r2SCAN+rVV10 predicts that dicobalt hexacarbonyl tert-butylacetylene adsorbed on amorphous HfO2 with 6.7 OH per nm² (undissociated, 0.42 molecules/nm²) (remark: one small patch, and a learned potential made the glass) has a shortest bond from adsorbate O to surface Hf of 2.71 Å, a min. d(H···O), H-bond with surface O-H as the donor of 2.16 Å, a largest change in Co-C bond length on adsorption of -0.014 Å and a maximum change in Co–Co bond length upon adsorption of 0.012 Å.